First-principles data

r2SCAN+rVV10 run on CdCs2I6Sr (space group R3, No. 146), (11-29) surface finished: surface energy σ = 0.2 J m⁻²
r2SCAN+rVV10 run on Mg3O2S (space group Immm, No. 71) finished: ρ = 3.06 g/cc, energy relative to competing phases = 83 meV atom⁻¹, cohesion energy = 4.87 eV/atom
r2SCAN+rVV10 run on Br7GePtSm (space group Cmc2_1, No. 36) finished: ρ = 5.44 g/cc, energy relative to competing phases = 54 meV atom⁻¹
r2SCAN run on Ge2Mo3 (space group I4/mcm, No. 140) finished: total magnetic moment per atom = 0.0 μB/atom
r2SCAN run on Co4Pt3Sb (space group R-3m, No. 166) finished: formation energy per atom = 0.0 eV/atom
r2SCAN run on CaS2Zn (space group P3m1, No. 156) finished: formation energy per atom = -1.6 eV/atom
r2SCAN+rVV10 run on As2In4Se3 (space group P3m1, No. 156) finished: average volume per atom = 28 A^3/atom
r2SCAN run on PtSiS (space group Pca21) finished: ρ = 8.64 g/cc, energy relative to competing phases = -66 meV atom⁻¹, cohesion energy = 5.26 eV/atom
r2SCAN run on La4Rh3Se (space group R-3m, No. 166) finished: average volume per atom = 27 A^3/atom
r2SCAN+U+rVV10 run on Co2HfO6Sn (space group R3, No. 146) finished: average volume per atom = 11 A^3/atom
r2SCAN run on Fe9Si (space group R-3m, No. 166) finished: compression modulus = 179 GPa
r2SCAN run on Cu2FNbO4 (space group Pma2, No. 28) finished: maximum on-site magnetic moment = 0.62 μ_B, saturation magnetization = 0.00 T, energy gain of the FM state over the most stable alternative spin configuration = -27 meV per magnetic atom
r2SCAN run on BC2Ta3 (space group Pmmn, No. 59) finished: formation energy per atom = -0.7 eV/atom
r2SCAN run on PdS4V2 (space group C2/m, No. 12) finished: formation energy per atom = -1.0 eV/atom
r2SCAN run on MnNb2W6 (space group P-3m1, No. 164) finished: total magnetic moment per atom = 0.0 μB/atom
r2SCAN run on B1 manganese(II) oxide finished: calculated electronic band gap = 1.7 eV [experiment: band gap 3.6 eV (manganosite)]